GGA-PBEsol gives Mg2NbIn (space group P4/mmm, No. 123) a density of states within about 0.2 eV of the Fermi level of 0.393 states/eV per atom, a mean Fermi velocity of 4.388 10⁵ m/s, a shear modulus (Hill average) of 57.53 GPa, a Young's modulus (Hill average) of 140.7 GPa, an elastic constant C11 of 145.8 GPa and an elastic constant C12 of 73.84 GPa. GGA-PBEsol predicts that ruthenium monoboride (RuB) (space group P-6m2, No. 187) has a density of states within about 0.2 eV of the Fermi level of 0.269 states/eV per atom, a mean Fermi velocity of 6.718 10⁵ m/s, a shear modulus (Hill average) of 195.3 GPa, a Young's modulus (Hill average) of 490.3 GPa, an elastic constant C11 of 571.3 GPa and an elastic constant C12 of 203.1 GPa. DFT-LDA predicts that dicobalt nitride (Co2N) (space group Pnnm, No. 58) (sheared by +1.8% between the [001] and [100] axes) has a density of states within about 0.2 eV of the Fermi level of 0.856 states/eV per atom, an energy relative to the unstrained cell of 1.042 meV/atom and a shear stress of 2.152 GPa. r²SCAN gives HfMnIrRh (space group F-43m, No. 216) a density of states within about 0.2 eV of the Fermi level of 0.297 states/eV per atom, a mean Fermi velocity of 4.129 10⁵ m/s, a spin polarisation near the Fermi level of 45.41 % and a largest spin moment on one atom of 4.162 μB.